## amorphous form of Ga₂O₃, O atom (neighbours Ga at 1.84 Å (which has 4 O), Ga at 1.86 Å (5 O), Ga at 2.04 Å (5 O)), defect-free, melt-quenched sample 5, broadened by 1 eV, energy scale aligned to the experimental peak of ZnO
r2SCAN with half a core hole results
remark: not checked against measurements; a learned potential made the glass
O K-edge XAS peak cross-section (1st of 3 peaks): 1.38 Mb
O K-edge XAS peak cross-section (peak 2 of 3): 0.87 Mb
O K-edge XANES intensity at the top of peak 3 of 3 (as a cross section): 0.94 Mb

## GaN (space group P6₃mc), cadmium on the gallium sublattice at a threading edge dislocation with b = 1/3⟨11-20⟩, Burgers vector 1/3⟨11-20⟩, line along [0001], glide plane (1-100), core structure: 8 ring, one defect per 10.4 Å of line
DFT-r2SCAN results
nearest-neighbor distance of Cd in bulk, q = -1: 2.18 Å
Lowdin charge of Cd, bulk defect in charge state -1: 1.54 e

## surface reaction Al(C₂H₅)₂Cl* → Al(C₂H₅)₂* + Cl* on aluminum-terminated D023-ZrAl₃(110)
harmonic transition-state theory on optB88-vdW//rev-vdW-DF2 results
remark: the same calculation in rev-vdW-DF2 missed its lab check on barriers; a reactant or product has no intact minimum
log10(k_f/s⁻¹) at 200 °C: 11.1
log10(k_f/s⁻¹) at 300 °C: 11.3
log10(k_f/s⁻¹) at 400 °C: 11.5
log10 of the probability of reaction per surface impingement from the gas at 300 °C: 0.0

## beta-Si₃N₄, pair made of silicon-site boron and silicon-site titanium (B_Si–Ti_Si), charge -1, atom: N with 1 B at 1.56 Å, 1 Si at 1.70 Å and 1 Ti at 1.85 Å, 1.6 Å from the defect
DFT-r2SCAN results
QTAIM atomic charge of N in the ground state: -1.95 e
shift in the QTAIM atomic charge of N from its value in the defect-free crystal: 0.36 e

## MgF₂ (110), ligand transfer F* + SnCl4 → Cl* + SnFCl3, which hands Cl to a top Mg atom (originally bonded to 5 F), simulation cell with a 1.58 nm² cross-section parallel to the surface
transition-state theory on rev-vdW-DF2//r2SCAN+rVV10 results
remark: r2SCAN+rVV10 missed its lab check on barriers; a higher saddle may lie on the way; a lower path may exist; the products lie above the transition state; the saddle may be that of another motion
log10(rate/s⁻¹) per free site, from the gas at 1 Torr and 150 °C: 2.3
log10(rate/s⁻¹) per free site, from the gas at 1 Torr and 250 °C: 1.8
log10(rate/s⁻¹) per free site, from the gas at 1 Torr and 350 °C: 1.5
log10 of the surface reaction rate constant in s⁻¹ at 150 °C, from the adsorbed state: 4.2
log10 of the surface reaction rate constant in s⁻¹ at 250 °C, from the adsorbed state: 5.7
log10 of the surface reaction rate constant in s⁻¹ at 350 °C, from the adsorbed state: 6.7

## H-terminated Si(110) (one H per surface Si atom), etch step (*Si)(*SiH)2Si• + CH3Cl(g) → (*Si)(*SiH)2SiCl + CH3(g) (the dangling bond taking Cl from CH3Cl), computational cell spanning 1.25 nm² in the surface plane
transition-state theory on r2SCAN+rVV10 results
remark: this method missed its lab check on barriers; semilocal DFT tends to lower or remove radicals' barriers
log10(r/s⁻¹) for barrier crossing per vacant site from the gas at 1 Torr and 25 °C: 2.2
log10(r/s⁻¹) for barrier crossing per vacant site from the gas at 1 Torr and 250 °C: 2.6
log10(r/s⁻¹) for barrier crossing per vacant site from the gas at 1 Torr and 600 °C: 3.1
log10 k (k in s⁻¹, reaction from the adsorbed state, 25 °C): 9.0
log10 k (k in s⁻¹, reaction from the adsorbed state, 250 °C): 10.4

## a shorted capacitor of polar (Pca21) Hf0.5Zr0.5O2 (001) between RuAl(110) electrodes, 8 cation planes thick, ordered alloy, CsCl-type RuAl strained to fit the film, abrupt single-domain model, polarization counted from cubic fluorite, with 1/2 F added for each outermost cation at its top interface, polarized away from the top interface, planes counted from the interface that the polarization points away from
r2SCAN+rVV10 results
remark: not checked against measurements
PDOS of cation plane 1 at the Fermi level: 0.033 per eV per cation
PDOS of cation plane 2 at the Fermi level: 0.0021 per eV per cation
PDOS of cation plane 3 at the Fermi level: 0.00012 per eV per cation
PDOS of cation plane 4 at the Fermi level: 1.1e-05 per eV per cation
PDOS of cation plane 5 at the Fermi level: 3.2e-05 per eV per cation
PDOS of cation plane 6 at the Fermi level: 0.00038 per eV per cation

## an O vacancy near the interface of orthorhombic Hf0.5Zr0.5O2(100) on amorphous Al2O3, 5.1 Å into the amorphous Al2O3 from interface 2, at a site bonded to 3 Al
DFT-HSE06 results
remark: one site in one model
net spin moment of the cell at charge +2: 0.00 μ_B
R_min(Al-Al) across the vacancy (charge +2): 3.31 Å

## aqueous conversion of [VO(C6H6O7)(OH)(H2O)] (distorted octahedral, singlet, ligand bound by 1 alcohol O and 2 carboxyl O, protonated at carboxyl O ×2) to [VO(C6H6O7)(OH)(H2O)] (octahedral, singlet, ligand bound by 1 alcohol O and 2 carboxyl O, protonated at carboxyl O ×2), ligand, in any protonation state: citrate
LC-ωPBE-D3(BJ)/SMD//B3LYP-D4 with no outer waters results
remark: not checked against measurements
standard Gibbs energy difference (products − reactants) at 25 °C: 12.2 kJ/mol

## bare α-quartz SiO₂(0001), dangling bonds closed as Si–O–Si bridges, etch step (*O)4Si + HCl(g) → (*O)3SiCl + *OH (HCl breaking the Si-O back bond), computational cell spanning 1.44 nm² in the surface plane
rev-vdW-DF2//r2SCAN+rVV10 results
remark: not checked against measurements
ΔE_ads prior to reaction (< 0 when bound): -0.20 eV
ΔE_rxn from isolated reactants to product: -0.55 eV

## 1L MoS₂ covered by amorphous HfO₂, Mo atom (bonded to 5 S at 2.38 to 2.39 Å and 1 Cl at 2.45 Å; bonded to the added Cl; 3.1 Å into the monolayer MoS2 from the other interface) at Cl on S's site with added H (charge +2; 0.6 Å into the monolayer MoS2 from the interface) in a stack
r2SCAN ΔSCF on HSE06+D3(BJ) geometries results
remark: atoms' shifts narrowly missed their lab check; one small model of the interface
molybdenum 3d binding-energy shift relative to the mean line inside defect-free monolayer MoS₂: 0.56 eV

## non-crystalline In–Ga–Zn oxide with [In]:[Ga]:[Zn] = 2:1:3, Zn atom (neighbours O at 1.91, 1.93, 1.99 and 2.01 Å; nearest metal Zn at 2.95 Å; 3.49 Å from the defect) at an O vacancy (charge +2; the missing O was bonded to 2 In and 2 Zn; nearest metals Zn at 1.8 Å, In at 2.6 Å, Zn at 2.6 Å, In at 2.7 Å and In at 3.4 Å)
HSE06 ΔSCF on r2SCAN geometries results
remark: not checked against measurements; a learned potential made the glass; includes a lasting rearrangement of the glass; without the cell's charged background, about 0.2 eV higher per unit of positive charge
Zn 2p binding energy relative to the average for zinc in the defect-free film: -0.50 eV

## adsorbed HCOO on Ir(111) with preadsorbed CO at 7.8 per nm², 1.03 nm² of surface per periodic cell
RPBE//rev-vdW-DF2 results
remark: the same calculation in rev-vdW-DF2 missed its lab check on clean surfaces
formation energy relative to H₂O(g), CH₄(g) and H₂(g): 2.71 eV
adsorption energy difference from the bare surface (positive if weaker): 0.68 eV

## Ge, iron on a lattice site (Fe_Ge), at the measured lattice, charge -2, spin 2, about D2d symmetry, nucleus: Fe with 4 Ge at 2.40 Å, part of the defect and with the most spin
DFT-HSE06 results
spin density integrated over the atom's Voronoi cell: 3.565 electrons
s-orbital spin population in the atom's PAW sphere: 0.030 electrons
atomic p spin population ρ_p (PAW sphere): 0.078 electrons
atomic d spin population ρ_d (PAW sphere): 3.218 electrons

## Si-Ge bond oxidation in an aqueous medium with H₂O₂ as the oxidizing agent (SiGe represented by a SiH₂(GeH₃)-GeH₃ cluster), cluster-continuum, 1 added explicit waters, etchant at 1 M, single-step oxidative path
DLPNO-CCSD(T)/CBS//B3LYP-D4 plus ωB97M-V/SMD solvation results
remark: this method missed its lab check; the change with temperature is unreliable; ωB97M-V's barriers for Ge and SiGe are far above those from measured etch rates
log10 of the per-bond transition state theory rate in s⁻¹ at 80 °C in 1 M etchant: -10.8

## cation–anion codoped Pca2₁ ZrO₂ (Gd on 12.5% of cation sites, F on 6.25% of anion sites), zero stress, single Zr₂₈Gd₄O₆₀F₄ SQS, homogeneous polarization switching via the tetragonal phase
r2SCAN+rVV10 results
remark: not checked against measurements; the tetragonal structure is distorted
ferroelectric switching barrier: 44.3 meV per formula unit
energy of the polarization-reversed state with respect to the starting state, for a fixed dopant arrangement: 20.7 meV per formula unit
ferroelectric polarization P_s along c, half of the total reversal 2P_s: 46.8 μC cm⁻²